[r²SCAN] Ga5Ni4Co3 (P-3m1): calculated VBM–CBM gap = 0.00 eV
[HSE] Zr3Zn2Ca8O16 (C2/m): calculated VBM–CBM gap = 3.99 eV
[HSE] Ca3C3Se (P-6m2): calculated VBM–CBM gap = 1.93 eV
[HSE] ordered SiTe1.25Se0.75 (P21/c): calculated VBM–CBM gap = 2.17 eV
[r2SCAN+rVV10] BiCu2Ba7 (P3m1): calculated VBM–CBM gap = 0.00 eV
[HSE] PtGeTe (P213): calculated VBM–CBM gap = 0.53 eV
[HSE] Bi2O3 (C2): calculated VBM–CBM gap = 3.45 eV; vs experiment: Bi2O3 (α): band gap 2.85 eV (indirect)
[r²SCAN] NiFe3Zr2 (P63/mmc): calculated VBM–CBM gap = 0.00 eV
[r²SCAN] BaZnBe2O4 (P-62c): calculated VBM–CBM gap = 3.25 eV
[r2SCANh] In20Bi11TlO48 (C2): calculated VBM–CBM gap = 2.90 eV
[HSE] Te6S3O20 (Pm): calculated VBM–CBM gap = 4.36 eV
[r²SCAN] Ti3Nd2O9 (P-3c1) (remark: 4f levels left out): calculated VBM–CBM gap = 2.68 eV